DFT results

Formula & Symmetry & Case & Functional & Remark & Result \\
\hline
Σ59 (553)[1-10] symmetric tilt grain boundary in fcc Rh & - & - & r2SCAN meta-GGA & this method missed its lab check & GBE 1.298 J/m2; excess volume per unit area 0.27 Å \\
w-GaN:La with La at 8.33% of cation sites & - & (0001) film, ε_xx = ε_yy = +3%, single SQS cell (Ga44La4N48) & r²SCAN+rVV10 & not checked against measurements & open-circuit longitudinal sound velocity along the c axis 7.24 km s⁻¹ \\
amorphous oxide of In and Ga in the atomic ratio 1:2 & - & Ga atom (bonded to 5 O; 2.45 Å from the defect) at interstitial H (charge +1; as a hydroxyl; nearest metals Ga at 2.4 Å, Ga at 2.4 Å, Ga at 2.7 Å, Ga at 2.8 Å and Ga at 3.0 Å) & HSE06 on r²SCAN geometries & such values missed their lab check; a learned potential made the glass; includes a lasting rearrangement of the glass; the sign means little, as η is near 1 & nuclear quadrupole coupling constant C_Q of ⁷¹Ga 10.9 MHz \\
isolated Be⁰–Cr⁰ atom pair & - & lowest-energy electronic solution found, head-on encounter, energy as E_CM & scalar-relativistic r²SCAN & not checked against measurements & r_min at 1000 eV 0.2865 Å; r_min at 3000 eV 0.1685 Å \\
thermal ALD of Ru on Ru(0001) from RuCp2, then HI, then H2 & - & doses: 10 Pa for 2 s then 100 Pa for 10 s then 100 Pa for 10 s, with 5 s purges & a mean-field microkinetic model on rev-vdW-DF2 (worse than guessing on published processes) & this model missed its lab check; the model has no sink for the precursor's carbon, so any that stays limits growth; no growth of Ru, with solid C favoured; that may be false, as this functional puts deposition too far uphill & net number of Ru atoms deposited per unit area per cycle at 100 °C 0.00 atoms/nm²; net number of Ru atoms deposited per unit area per cycle at 200 °C 0.00 atoms/nm²; net number of Ru atoms deposited per unit area per cycle at 300 °C 0.00 atoms/nm²; net number of Ru atoms deposited per unit area per cycle at 400 °C 0.14 atoms/nm² \\
hydroxylated m-HfO2(-111) with terminal and bridging OH coverages of 2.3 and 2.3 nm⁻² & - & N atom (in C6H18HfN3; bonded to 2 C and Hf, and to Hf of the surface; one of 2 alike) of the adsorbed product of the step O-H* + HfCp(NMe2)3 → O-Hf(NMe2)3* + CpH, 0.76 nm⁻² coverage & HSE06 ΔSCF on r²SCAN+rVV10 geometries & not checked against measurements; the product may have lower forms & N 1s CLS (reference: N bonded to 2 C and 1 Hf in CpHf(NMe2)3 gas) 0.22 eV \\
a-Si3N4 slab terminated by NH2 (4.3 nm⁻²) and NH (4.3 nm⁻²) & - & reaction [C2F3O2]* + HfCl4 → Cl* + [C2F3O2]HfCl3 at a full inhibitor layer of CF3COOH (bound by CF3COOH + NH2* → C2O2F3* + NH3; 3.4 per nm²), 1.16 nm² slab cell, gas phase at 10 Pa & transition-state theory on ωB97M-V//r²SCAN+rVV10 & not checked against measurements; its edge-sharing tetrahedra may be unusually reactive; one patch of a glass that a learned potential made; the slab has a lower form; with estimated vibrations & common logarithm of the net per-site reaction rate in s⁻¹ at 150 °C, competition from other reactions ignored -11.9; common logarithm of the net per-site reaction rate in s⁻¹ at 250 °C, competition from other reactions ignored -9.7; common logarithm of the net per-site reaction rate in s⁻¹ at 350 °C, competition from other reactions ignored -8.5 \\
In–Sb bond cleavage in In(OH)2(H2O)-SbH2 (a cluster model of InSb) by OH⁻ in aqueous solution & - & microsolvated by 3 additional H2O, c(etchant) = 1 mol/L, bond hydrolysis & ωB97M-V/C-PCM//B3LYP-D4 & this method missed its lab check; the change with temperature is unreliable; the metal has fewer neighbors than in many solids, so may react far more easily than its film; the metal may hold too few waters; ωB97M-V's barriers on metals are below measured ones & log10 of the pseudo-first-order Eyring rate constant per bond in s⁻¹ at 80 °C and 1 mol/L etchant -4.8 \\
N(CH3)3 adsorbed on Al/Sc-terminated Al3Sc(111) & - & - & r²SCAN+rVV10//rev-vdW-DF2 & the same calculation in rev-vdW-DF2 missed its lab check & adsorbate binding energy (negative = attractive) -1.10 eV; formation energy referenced to gas-phase CH4, NH3 and H2 1.86 eV \\
gas-phase reaction Cu(C5Me5)2 → Cu(C5Me5) + C5Me5 & - & - & a collision-limit estimate on ωB97M-V//PBE0-D3(BJ) & not checked against measurements; the functionals disagree widely & upper-bound log10 k(p→∞) at 200 °C, with k in s⁻¹ -2.9; upper-bound log10 k(p→∞) at 300 °C, with k in s⁻¹ 1.1; upper-bound log10 k(p→∞) at 400 °C, with k in s⁻¹ 3.9 \\
HfZrO4 & Pc & La on Hf's site, polar orthorhombic phase, Hf and Zr in alternate (001) planes, charge +2, spin 3/2, about C1 symmetry, nucleus: Hf with 7 O at 2.01 to 2.20 Å, 2.19 Å from the atom with the most spin & HSE06 hybrid DFT & a lower, rearranged state exists; the defect's images may have set the spin's place & site spin magnetisation (Voronoi-cell integration) -0.024 electrons; integrated s spin density inside the atomic PAW sphere -0.001 electrons; p-orbital spin population in the atom's PAW sphere -0.001 electrons; d-orbital spin population in the atom's PAW sphere -0.023 electrons \\
gas-phase reaction BBr3(NMe3) → BBr3 + NMe3 & - & - & PBE0-D3(BJ) & this method missed its lab check & bond-breaking enthalpy at 298 K 134.8 kJ/mol; reaction entropy at a temperature of 298 K and a pressure of 1 bar 185 J/(mol K) \\